Calculated properties

Si30B8O72 glass (a borosilicate with cation ratio B:Si = 4:15), one HF molecule, at one cell's bottleneck, in a ring of 6 Si, 2 B and 8 O atoms, centred 2.03 Å from the nearest atom of the undisturbed glass, closest contact H to O 1.54 Å, at the transition state by r2SCAN+rVV10 (remark: the glass is a bond-switching model) → q_Bader(molecule) -0.05 e, intramolecular bond length 0.958 Å, maximum displacement d_max of any glass atom 0.43 Å, distortion energy of the glass matrix 0.36 eV